In2 Pd1 Se6 Si1 (P3̄m1) | r2SCAN+rVV10 | E_form -0.40 eV atom⁻¹